beta-silicon nitride, interstitial Mg atom (Mg_i), μ_i = μ_i(pure element) for every species | hybrid DFT (HSE06) (remark: a lower state may be missing; not checked against measurements) | defect formation energy E^f for a mid-gap Fermi level: 2.33 eV | preferred defect charge q with the electron chemical potential at mid-gap: 2 e | defect formation energy of the +2 charge state for E_F at the valence band edge: -3.44 eV | defect formation energy of the +1 charge state for E_F at the valence band edge: 0.73 eV | defect formation energy of the 0 charge state for E_F at the valence band edge: 5.32 eV
otherwise H-covered Ge(110), reaction GeCl4(g) → GeCl3* + Cl* (dissociative adsorption) at two bonded surface atoms (bare Ge and bare Ge), 1.36 nm² cell | transition-state theory on HSE06-D3(BJ)//r²SCAN+rVV10 with a ωB97M-V cluster correction (remark: r2SCAN+rVV10 missed its lab check on barriers) | log₁₀ of the rate of crossing the barrier from the gas, per free site, in s⁻¹, at p = 1 Torr and T = 300 °C: 2.1 | log₁₀ of the rate of crossing the barrier from the gas, per free site, in s⁻¹, at p = 1 Torr and T = 400 °C: 2.0 | log₁₀ of the rate of crossing the barrier from the gas, per free site, in s⁻¹, at p = 1 Torr and T = 500 °C: 2.0 | log10(k/s⁻¹) from the adsorbed state at 300 °C: 9.1 | log10(k/s⁻¹) from the adsorbed state at 400 °C: 9.5 | log10(k/s⁻¹) from the adsorbed state at 500 °C: 9.9
the gas-phase dissociative electron attachment e⁻ + GaF3(CO) → GaF2(CO) + F⁻ | PBE0-D3(BJ)//ωB97X-D3(BJ) (remark: not checked against measurements) | 0 K thermochemical threshold energy: 2.03 eV
CH3C(CH2)NH2 adsorbate on the Al/Ni-terminated NiAl(110) facet | rev-vdW-DF2 (remark: this method missed its lab check) | chemisorption or physisorption energy (negative if bound): -0.91 eV | formation energy taking CH4(g), NH3(g) and H2(g) as reference states: 2.33 eV
unsupported monoclinic θ-Al2O3(-201) film (C2/m, 8 cation layers), Miller indices referred to a 11.8 × 2.9 × 5.6 Å cell, clean surface | r²SCAN+rVV10 (remark: not checked against measurements) | average cation Bader charge in cation layer 1 from the surface (averaged over both surfaces): 2.49 e | average cation Bader charge in cation layer 2 from the surface (averaged over both surfaces): 2.50 e | average cation Bader charge in cation layer 3 from the surface (averaged over both surfaces): 2.50 e | average cation Bader charge in cation layer 4 from the surface (averaged over both surfaces): 2.50 e
reaction [Ru(NH3)3(H2O)3]²⁺ ⇌ [Ru(NH3)3(OH)(H2O)2]⁺ + H⁺ in aqueous solution | PBE0-D3(BJ)/SMD//B3LYP-D4 with 12 explicit outer waters (remark: the same calculation in ωB97M-V/SMD missed its lab check; the method's mean absolute error on like measurements is 2.2 log units) | pK_a at 25 °C: 8.3
CH2CCCCH2 adsorbed on CsCl-type RuSi(110) with Ru/Si termination | optB88-vdW//rev-vdW-DF2 (remark: the same calculation in rev-vdW-DF2 missed its lab check) | chemisorption or physisorption energy (negative if bound): -2.29 eV | formation energy ΔE_f with respect to gaseous CH4 and H2: 6.73 eV
gas-phase reaction Si(NCO)4 + H2O → Si(NCO)3(OH) + HNCO | CCSD(T)//PBE0-D3(BJ) (remark: not checked against measurements) | ΔrH(298 K): -14.7 kJ mol⁻¹
Al substituting for Ta in a TaC(001)/monoclinic HfO2(001)/TaC(001) stack, at interface 1 in the electrode's terminating plane, bound to 5 C + 1 O, defect density 7.5×10¹³ per cm² | hybrid DFT (HSE06) (remark: one site in one model; includes another atom's leaving its site; a hybrid's energy for a metal is a doubtful reference; not checked against measurements) | formation energy at the electrode's Fermi level (against fcc Al and bcc Ta): 1.88 eV
breaking of the Ge-Si bond in a cluster model of SiGe, GeH(SiH3)2-SiH3, on reaction with OH⁻ in the aqueous phase, 3 more waters included explicitly, 1 mol dm⁻³ etchant, proceeds directly with no adduct | ωB97M-V/SMD//B3LYP-D4 (remark: this method missed its lab check; ωB97M-V's barriers for Ge and SiGe are far above those from measured etch rates) | gas-phase electronic contribution to ΔG‡ at 25 °C: 14.4 kJ mol⁻¹ | ΔΔG‡_solv (continuum model, 25 °C): 63.2 kJ mol⁻¹ | vibrational zero-point term in the activation Gibbs energy at T = 25 °C: -3.7 kJ mol⁻¹ | thermal enthalpy component of the free energy barrier at 25 °C: -0.8 kJ mol⁻¹ | ΔG‡ − ΔH‡ at 25 °C (entropic term, −TΔS‡): 54.3 kJ mol⁻¹
monoclinic HfO2 (P21/c), interstitial H next to interstitial N, charge +2, C1 symmetry, local vibrational mode: the 3rd highest of 4, a bend or wag of H across its bond to N | DFT (r2SCAN) (remark: the structure may be metastable in r2SCAN) | harmonic wavenumber: 1339 cm⁻¹ | harmonic wavenumber after ¹⁴N → ¹⁵N isotopic substitution at the defect N atom: 1336 cm⁻¹ | harmonic wavenumber after ¹⁶O → ¹⁸O isotopic substitution of one oxygen atom 1.44 Å from the defect's nitrogen: 1336 cm⁻¹
iridium (#225), manganese replacing iridium at the intrinsic stacking fault on the (111) plane | DFT (r2SCAN) | manganese Bader net charge at the nearest site to the fault plane: 1.01 e | nearest-neighbour distance of Mn at the site closest to the fault plane: 2.713 Å | net atomic charge of Mn from Bader analysis, far from the fault: 1.01 e | shortest bond length of Mn in the bulk-like region away from the fault: 2.706 Å | ΔV_rel at a site remote from the fault plane: -0.9 Å^3
the gas-phase ligand exchange SiF4 + AlH(CH3)2 → SiHF3 + Al(CH3)2F | PBE0-D3(BJ)//ωB97X-D3(BJ) (remark: not checked against measurements) | H(TS) − ΣH(isolated starting reactants) at 298 K for step 1 of 2 on the singlet path: -17.0 kJ mol⁻¹
cubic diamond (carbon), interstitial Mo atom (Mo_i) | DD-RSH-CAM (remark: a lower state may be missing; not converged with the cell's size; less sure for a partly filled d or f shell; this method missed its lab check) | trap level E_t − E_v (+1/0): 0.99 eV | trap depth E_c − E_t (+1/0): 4.57 eV | trap level E_t − E_v (0/-1): 5.05 eV | trap depth E_c − E_t (0/-1): 0.50 eV
low-density amorphous InGaZnO4 (5.53 g/cm³), Zn atom (bonded to 4 O at 1.93 to 2.01 Å), defect-free, melt-quenched sample 1 | DFT (r2SCAN) (remark: such values missed their lab check; a learned potential made the glass) | C_Q(⁶⁷Zn): 27.7 MHz | electric field gradient asymmetry parameter: 0.60
the aqueous cleavage of the Si-O bond of Si(OH)3-OB(OH)3⁻ (a cluster model of borosilicate glass) by water (helped by H3PO4), 3 further explicit waters, etchant at 1 mol/L, associative path | ωB97M-V/C-PCM//B3LYP-D4 (remark: this method missed its lab check) | Gibbs energy change ΔG for forming the prereaction complex from the separated reactants at 25 °C: -30.3 kJ mol⁻¹ | Gibbs free energy of the first transition state (Si-O bond formation and H transfer) relative to the separated reactants at 25 °C: 28.3 kJ mol⁻¹ | free-energy difference at 25 °C (first intermediate, an adduct, minus separated reactants): 30.3 kJ mol⁻¹ | G(TS2, 2 H transfers) − G(separated reactants) at 25 °C: 57.2 kJ mol⁻¹ | ΔG(IM2) relative to isolated reactants (adduct, T = 25 °C): 33.6 kJ mol⁻¹ | Gibbs energy ΔG of the Si–O bond-breaking transition state TS3 at 25 °C referenced to infinitely separated reactants: 33.8 kJ mol⁻¹
clean Mo(110) surface, reaction MoO2(acac)2 → C10H13MoO6* + H* (by C-H scission; MoO2(acac)2 = bis(acetylacetonato)dioxomolybdenum) at a full inhibitor layer of bis(dimethylamino)dimethylsilane (bound by SiMe2(NMe2)2 → SiC6H17N2* + ½ H2; 2.0 per nm²), cell footprint 1.54 nm², gas pressure set to 10 Pa | transition-state theory on optB88-vdW//r²SCAN+rVV10 (remark: not checked against measurements; a product has no bond to the surface, and might desorb; assumes that the H is carried off; the adsorbed precursor is ionized, so this holds only at about one per cell; the inhibitors move aside, over an unknown barrier; with estimated vibrations) | log10 of the net rate per site in s⁻¹ at 150 °C, ignoring competing reactions: -0.3 | log10 of the net rate per site in s⁻¹ at 250 °C, ignoring competing reactions: -0.7 | log10 of the net rate per site in s⁻¹ at 350 °C, ignoring competing reactions: -1.4
a free-standing (100) film of 6 cation layers cut from rutile (P42/mnm) SnO2, 2×1 cell, with 2 HCl taken up on each face per 30 Å² cell | r²SCAN+rVV10 (remark: not checked against measurements) | percentage change from bulk in the separation of cation layers 1 and 2 (labelled from the surface inwards, mean of upper and lower faces): 0.5 % | percentage change from bulk in the separation of cation layers 2 and 3 (labelled from the surface inwards, mean of upper and lower faces): 0.2 % | percentage change from bulk in the separation of cation layers 3 and 4 (labelled from the surface inwards, mean of upper and lower faces): 0.2 %
AlN(10-10) passivated with one NH2 group on every outermost Al and one H atom on every outermost N, band of the Al-N stretch of NH2 bonded to Al and Mo (mixed with the rock of NH2 bonded to Al and Mo; wag of NH2 bonded to Al; one mode per cell) at the reacting site after the step N-H* + MoO2Cl2 → N-MoO2Cl* + HCl, 0.9 nm² per periodic cell | rev-vdW-DF2 (remark: not checked against measurements; the product may have lower forms) | infrared intensity per cell for polarization perpendicular to the surface: 1.2 km/mol
bare CoSi2(111) slab whose topmost trilayer is Si–Co–Si, surface Co atom (bonded to 7 Si, and to S of the adsorbate; 0.4 Å below the adsorbate-free surface's top heavy atom) beside reacted SF4 (split into FS (on Co and Si) and 3 × F (on Si)), adsorption density 0.91 nm⁻² | RPBE ΔSCF on r²SCAN+rVV10 geometries (remark: its lab check passed, but had no case like this; its calibration, in a metal, may not carry over; other products may be lower) | BE(Co 2p3/2) relative to the Fermi edge with single-line experimental calibration: 778.72 eV
gas-phase reaction e + BF(NH3) → B(NH3) + F⁺ + 2e | r²SCAN-D4//ωB97X-D3(BJ) (remark: not checked against measurements) | 0 K thermochemical threshold energy: 24.58 eV
gaseous OsCp2⁺, doublet, cation of: bis(cyclopentadienyl)osmium | ωB97X-D3(BJ) | ZPE correction: 4.672 eV
dissociative electron attachment to gas-phase OsH producing Os⁻ and H | ωB97M-V//ωB97X-D3(BJ) (remark: not checked against measurements) | 0 K thermochemical threshold energy: 1.84 eV
amorphous SiO2 with 4.1 OH per nm², reaction C5H13O2Si* + H2 → C5H14O2Si + H* at a full inhibitor layer of trimethoxy(propyl)silane (bound by Si(nPr)(OMe)3 + H* → SiC5H13O2* + CH4O; 2.8 per nm²), 1.45 nm² cell | optB88-vdW//r²SCAN+rVV10 (remark: r2SCAN+rVV10 missed its lab check on layers' densities and losses; one patch of a glass that a learned potential made; the slab has a lower form) | ΔE‡ relative to the separated reactants: 2.57 eV | max ΔE‡ from a minimum on the path: 2.57 eV | E(adsorbed products) − E(separated reactants): 1.56 eV | reaction energy including product desorption, relative to the separated reactants: 2.33 eV | reaction energy for desorption of the gaseous product: 0.77 eV
amorphous InGaZnO_x (In/Ga/Zn molar ratio 3/2/1), In atom (bonded to 5 O; 3.95 Å from the defect) at interstitial H (charge -1; as a hydroxyl; nearest metals Zn at 2.6 Å, Ga at 2.6 Å, In at 2.8 Å, Ga at 2.9 Å and Zn at 3.3 Å) | HSE06 on r²SCAN geometries (remark: such values missed their lab check, which had only other elements; a learned potential made the glass; metals trap two of the electrons, and in HSE06 such forms are almost never as stable as charge +1; includes a lasting rearrangement of the glass) | C_Q (e²qQ/h) of ¹¹⁵In: 229 MHz
gas-phase dissociative ionization e⁻ + Se(SiMe3)Cl → SeCl + SiMe3⁺ + 2 e⁻ | CCSD(T)//ωB97X-D3(BJ) (remark: not checked against measurements) | 0 K thermochemical threshold energy: 9.64 eV
amorphous InGaZnO_x (In/Ga/Zn molar ratio 4/1/1), In atom (bonded to 6 O at 2.13 to 2.22 Å), defect-free, melt-quenched sample 2 | LAK on r²SCAN geometries (remark: such values missed their lab check, which had only other elements; a learned potential made the glass) | C_Q (e²qQ/h) of ¹¹⁵In: 116 MHz
HfSiO4 (I41/amd), vacancy of Hf next to interstitial H, charge 0, spin 1/2, about C1 symmetry, nucleus: Hf with 8 O at 2.11 to 2.27 Å, 4.17 Å from the atom with the most spin | hybrid DFT (HSE06) (remark: this charge is never the stable one; the isotropic part lacks core polarization) | ¹⁷⁷Hf principal hyperfine coupling constant (smallest in magnitude): -1.08 MHz | hafnium-177 hyperfine interaction tensor eigenvalue with the middle absolute value: -1.45 MHz | principal component of A(¹⁷⁷Hf) with the largest absolute value: -1.56 MHz
wurtzite-type Al0.75Sc0.25N substituted with beryllium on 6.25% of the cation sites and compensating nitrogen vacancies on 2.08% of the nitrogen sites, zero pressure, one Al33Sc12Be3N47 SQS, single-domain state | r²SCAN+rVV10 (remark: not checked against measurements) | elastic stiffness C11: 296 GPa | elastic stiffness C12: 131 GPa | elastic stiffness C13: 119 GPa | elastic stiffness C33: 242 GPa | elastic stiffness C44: 94 GPa
As_Si at the coincidence interface of B20 CoSi(001) with O-terminated α-quartz SiO2(0001), solute occupying the most open Si site, one per 1.54 nm², surface cells matched 8:7, rotated by 0°, SiO2 strained 2.9% and 1.8% | DFT (r2SCAN) (remark: not checked against measurements; an idealized interface, with no sites tried inside the SiO2; the partner has distorted; the host has moments that may be an artifact; the interface was relaxed in a higher electronic state) | E_seg relative to a substitutional site in bulk CoSi (negative if bound): -1.07 eV
aqueous cleavage of the Hf-N bond of Hf(NH2)3-NHHf(NH2)3 (a cluster model of a nitrogen-rich nitride of Hf) by HF, 3 additional explicit water molecules, 1 M etchant, pathway in which the metal first binds the incoming group | PBE0-D3(BJ)/SMD//B3LYP-D4 (remark: this method missed its lab check; includes the metal's uptake of water; the metal may hold too few waters; forms with a further bridge, which can be much lower, were left out) | Gibbs energy change ΔG for forming the prereaction complex from the separated reactants at 25 °C: -356.7 kJ mol⁻¹ | free energy of the Hf–F bond-forming transition state TS1 relative to the isolated reactants at 25 °C: -348.5 kJ mol⁻¹ | Gibbs energy with respect to the infinitely separated reactants of the intermediate with the bond intact and a new group other than water coordinated to the metal at 25 °C: -417.8 kJ mol⁻¹ | ΔG_TS2 relative to the free reactants (Hf-N breaking, T = 25 °C): -374.3 kJ mol⁻¹ | relative free energy of the product complex (PC) at 25 °C, with the sum of the isolated reactants set to zero: -384.4 kJ mol⁻¹
B1 magnesium oxide, N-Na pair (NO–NaMg), charge +3, C1 symmetry, local vibrational mode: the 3rd highest of 3, mainly a stretch of Mg-N | RPBE at r²SCAN's lattice (remark: its lab check passed, but had no case like this; may lie within the host's longitudinal optical band) | harmonic wavenumber: 725 cm⁻¹